Q: What does r²SCAN give for Be3 Pb3 S2 Se4 (Cm) (ε_[010] = +0.75%, uniaxial)?
A: The lattice constant a is 15.19 Å, the lattice constant b is 3.869 Å, the lattice constant c is 10.32 Å, the density is 5.636 g/cm³, the mean distance to the nearest neighbour is 2.338 Å and the shortest distance from Pb to its first shell of neighbours is 2.690 Å.

Q: What does EAM (force field) give for Ag8 Zr1 (I4/mmm)?
A: The volume is 17.6 Å³ per atom.

Task: estimate the r²SCAN result for B4 V1 (Immm).
Answer: formation energy -0.32 eV per atom

Task: estimate the LDA result for Cu1 V1 (P4/mmm).
Answer: density of states within about 0.2 eV of the Fermi level 1.075 states/eV per atom and mean Fermi velocity 4.099 10⁵ m/s

Q: What does GGA-PBEsol give for Cu1 Ni1 O2 (Pmmm) (ε_[010] = -1%, uniaxial)?
A: The density of states within about 0.4 eV of the Fermi level is 0.556 states/eV per atom, the energy relative to the unstrained cell is 0.591 meV/atom and the uniaxial stress, positive in tension is -1.812 GPa.

Task: estimate the r²SCAN result for In2Al4P3Sb3 (P3m1).
Answer: formation energy -0.35 eV per atom

Task: estimate the r²SCAN result for Y3Sc2GaN6 (Pmm2).
Answer: formation energy -1.68 eV per atom

Task: estimate the r²SCAN result for Mo3 P6 Sb2 W1 (Cm).
Answer: volume 16.4 Å³ per atom

Task: estimate the optB88-vdW result for GeBi2S4 (I-4m2).
Answer: calculated band gap 0.00 eV

Q: What does LDA give for As1 Cs1 Cu1 (C2/m) (biaxially strained by -1.5% in the (100) plane, cell otherwise fixed)?
A: The density of states within about 0.2 eV of the Fermi level is 0.696 states/eV per atom.

Q: What does LDA give for CrS2 (P-3m1)?
A: The density of states within about 0.2 eV of the Fermi level is 0.744 states/eV per atom, the mean Fermi velocity is 2.448 10⁵ m/s, the spin polarisation near the Fermi level is 84.02 % and the largest spin moment on one atom is 2.114 μB.

Task: estimate the MACE-MPA-0 (machine-learned potential) result for Ti4 W5 (I4/mmm).
Answer: shear modulus (Hill average) 64.20 GPa, Young's modulus (Hill average) 173.7 GPa, elastic constant C11 293.9 GPa, elastic constant C12 155.3 GPa, elastic constant C13 138.0 GPa and elastic constant C33 320.7 GPa